Calculated properties

formula  system  functional  remark  result
oxygen vacancy after addition of 2 H in the near-interface region of Al₂O₃ (amorphous) on In₂O₃(001) (bixbyite)  at a depth of 1.2 Å in amorphous Al₂O₃ from interface 1  DFT (r2SCAN)  one site in one model; a lower structure may be missing; the passivant doesn't stay bonded at the defect; includes a wider rearrangement of the stack; its depth differs with its charge; not checked against measurements  ΔE_rxn of passivation at EF = (Ec + Ev)/2 of bixbyite In₂O₃ (reference: H₂ molecules, negative = exothermic) -2.43 eV
Mo_4 adsorbed on pristine β-Mo₂N(001)  most stable configuration found, no reaction with the surface  DFT-PBEsol  the same calculation in r2SCAN+rVV10 missed its lab check; rests on an intact structure that is metastable against reacting with the surface  energy cost of splitting off one atom as an isolated adatom 1.62 eV; fragmentation energy, N → 2 + 2 atoms, both fragments adsorbed 2.15 eV
gas-phase dissociative ionization e⁻ + GeH3(NEtMe) → GeH3⁺ + NEtMe + 2 e⁻  -  B2GP-PLYP-D3(BJ)//ωB97X-D3(BJ)  not checked against measurements  thermodynamic threshold (T = 0 K) 10.93 eV
clean (101̄0) face of beta-Si₃N₄  etch step Cl2(g) → Cl (on 1 N) + Cl (on 1 Si), with the surface's N-Si parted (Cl2 breaking its Cl-Cl bond), periodic slab with a lateral area of 1.32 nm²  RPBE//r2SCAN+rVV10  not checked against measurements  ΔE (separated reactants → product) -3.11 eV